DFT results

compound & case & functional & remark & Hirshfeld moment on V [Bohr magnetons] & N↑ − N↓ [Bohr magnetons] \\
\hline
one V atom on free-standing graphene with a N-substituted C monovacancy (3 N atoms replacing the rim atoms) & where it lands & r²SCAN+rVV10 & the spin state depends on the k-mesh & 2.65 & 2.65 \\
single V atom on freestanding pristine monolayer InSe & at the transition state for passing through & r²SCAN+rVV10 & the spin state depends on the k-mesh; the highest hop lies on one face, not in the crossing & 3.73 & 5 \\